{"compound": "CoCu", "space_group": "R-3m", "method": "MACE-MPA-0 (machine-learned potential)", "θD from the mean sound velocity [K]": 434.8}
{"compound": "HfVS4", "system": "2D slab, strained +2% along both in-plane axes", "method": "DFT-PBEsol", "magnetic moment [μB per atom]": 0.17}
{"compound": "trigonal lithium metaniobate", "system": "-1.6% uniaxial deformation along [0001]", "method": "DFT-PBEsol", "strain-induced change in total energy [meV per atom]": 1.779, "uniaxial tensile stress (negative in compression) [GPa]": -3.204}
{"compound": "ordered MoSe1.5Te0.5", "space_group": "P-3m1, No. 164", "method": "r2SCAN+D3(BJ)", "ΔEf [eV per atom]": -0.62}